## IrAsTe in P2₁3, cubic
r2SCAN results
volumetric mass density: 10.98 g/cm^3
formation energy with respect to competing phases: -52 meV/atom
cohesive energy E_c: 4.59 eV atom⁻¹
experiment: IrAsTe (pyrite-type derivative): density = 11.19 g/cm³ (298 K, X-ray density)

## Sc₂Mn₃Cu₉As₇ in P-6, hexagonal
r2SCAN results
remark: the magnetic order is undecided
site magnetic moment (max.): 4.10 μB
saturation magnetization: 0.00 T
absolute value of the spin polarization at E_F: 0.00 %
lowest energy among non-FM spin configurations, referenced to FM: -120 meV per magnetic atom

## RbAg₃Te₂ in P-1, triclinic, spin-unpolarized
r2SCAN results
formation energy from the elements: -0.47 eV atom⁻¹

## CaGeF6 in R-3
HSE06 results
computed band gap E_g: 8.99 eV

## TlScSe2 in R-3m
r²SCAN+rVV10 results
formation energy from the elements: -1.46 eV atom⁻¹

## Hf₅CuBi₃ in P6₃/mcm, hexagonal
r2SCAN results
shear modulus G: 60 GPa
Young's modulus: 154 GPa

## K₂C₃O₃N₃H in Cmcm, orthorhombic
r2SCAN results
formation energy from the elements: -1.02 eV atom⁻¹

## Gd3CuO6 in Cmc21
r²SCAN+U results
volumetric mass density: 7.60 g/cm^3
formation energy with respect to competing phases: 88 meV/atom